Task: estimate the PBEsol result for the (0001) surface of Pd3Pt3Mo (space group P6_3/m) (slab thickness = 4.5 Å).
Answer: work function 5.35 eV

Task: estimate the HSE06 result for the (110) surface of Zn3CrZr4 (space group P4/mmm) (slab thickness = 9.3 Å) (remark: doubtful).
Answer: work function 4.08 eV